Calculated properties

| Formula | Space group | Case | Theory | Result |
|---|---|---|---|---|
| Y2GaSn2 | C2/m | - | GGA-PBEsol | bulk elastic modulus 69 GPa |
| LiCNS | Pnma | neutral Li vacancy, supercell size: 32 atoms | GGA-PBEsol | theoretical width of the largest electronic gap close to EF 3.295 eV; theoretical HOMO-LUMO energy gap ΔEHL 0.000 eV |